Computed values

When the (010) face of monoclinic Y2Na2B2TeO10 (P21/c) is calculated with r2SCAN+rVV10, the ionization energy is 5.75 eV.

When the (10-10) face of Föppl-structure Li2O2 is calculated with r²SCAN, the ionization energy is 3.64 eV.

We ran r²SCAN on the (11-1) face of monoclinic GeSi2O6 (C2/c) and found that its ionization energy is 8.57 eV.

When the (110) face of orthorhombic Al2BeSiN4 (Pmn21) is calculated with r²SCAN, the ionization energy is 6.08 eV.

We ran r²SCAN on the (112) face of monoclinic CrHgTeO6 (C2/c) and found that its ionization energy is 6.49 eV.

We ran r²SCAN on the (01-12) surface of Sr3NiOs2O9 (P-3m1) and found that its ionization energy is 4.14 eV.

When the (100) face of monoclinic In5CuSe4S4 (C2) is calculated with r²SCAN, the ionization energy is 5.57 eV.

We ran r²SCAN on the (001) face of triclinic ordered Hf0.5Ti0.5O2 (P-1) and found that its ionization energy is 8.07 eV.

We ran r2SCAN+U on the (151) face of monoclinic Ni3Na4Sb2O10 (C2/m) and found that its ionization energy is 4.68 eV.

When the (100) face of tetragonal WCaBa2O6 (I4/m) is calculated with r²SCAN, the ionization energy is 5.33 eV.

We ran r2SCAN+rVV10 on the (0001) face of rhombohedral Bi2Se3 (R-3m) and found that its ionization energy is 5.89 eV.

When the (100) face of orthorhombic Au2O3 (Fdd2) is calculated with r²SCAN, the ionization energy is 6.50 eV.

We ran r²SCAN on the (0001) surface of ilmenite NaSbO3 (R-3) and found that its ionization energy is 5.64 eV.

When the (310) face of cubic In2CuSe4 (Fd-3m) is calculated with r2SCAN+rVV10, the ionization energy is 5.32 eV.

We ran r²SCAN on the (0001) face of T2-Al2MgC2 and found that its ionization energy is 4.01 eV.

When the (010) face of orthorhombic Fe2La2S5 (Cmc21) is calculated with r²SCAN, the ionization energy is 5.11 eV.

When the (10-1) face of monoclinic Ag2CO3 (P21/m) is calculated with r²SCAN, the ionization energy is 4.92 eV.

When the (0001) face of trigonal Al2CS (P-3m1) is calculated with r2SCAN+rVV10, the ionization energy is 5.85 eV.

We ran r²SCAN on the (210) face of cubic TlBH4 (F-43m) and found that its ionization energy is 6.49 eV.

We ran r2SCAN+rVV10 on the (100) face of tetragonal AlInCdSe4 (I-4) and found that its ionization energy is 6.17 eV.

We ran r²SCAN on the (100) face of tetragonal PbSiO4 (I-4) and found that its ionization energy is 8.24 eV.

We ran r²SCAN on the (11-20) face of rhombohedral ordered ZnTe0.25S0.75 (R3m) and found that its ionization energy is 5.39 eV.

We ran r²SCAN on the (10-10) face of hexagonal TaTl3O4 (P63) and found that its ionization energy is 5.68 eV.

We ran r²SCAN on the (010) face of orthorhombic NbLiN2 (Pnma) and found that its ionization energy is 5.38 eV.

When the (001) face of orthorhombic ScBiS3 (Pnma) is calculated with r2SCAN+rVV10, the ionization energy is 6.08 eV.

When the (10-10) face of trigonal H6O2TiF6 (P321) is calculated with r2SCAN+rVV10, the ionization energy is 9.51 eV.

When the (131) face of monoclinic Mg6Se5S (C2/m) is calculated with r²SCAN, the ionization energy is 5.60 eV.

When the (0001) face of rhombohedral Ni2NaIO6 (R-3) is calculated with r2SCAN+U, the ionization energy is 4.83 eV.

We ran r2SCAN+D4 on the (0001) face of rhombohedral TbBr (R-3m) (remark: 4f levels left out) and found that its ionization energy is 4.68 eV.

When the (102) face of tetragonal InCd2AgSe4 (I-42m) is calculated with r2SCAN+rVV10, the ionization energy is 5.79 eV.

When the (0001) face of rhombohedral Sc2CBr2 (R-3m) is calculated with r2SCAN+rVV10, the ionization energy is 5.83 eV.

When the (011) face of orthorhombic CaN6 (Fddd) is calculated with r²SCAN, the ionization energy is 6.62 eV.